Compound  Case  Theory  Remark  F binding energy relative to interstitial F 5.2 Å into a-HfO2, positive if bound, EF at the CBM of a-HfO2 [eV]
near-interfacial V_O defect with one F atom added, a-HfO2 on a-Al2O3  in the amorphous Al2O3, 0.1 Å away from interface 1  r²SCAN  one site in one model; includes a wider rearrangement of the stack; not checked against measurements  -1.15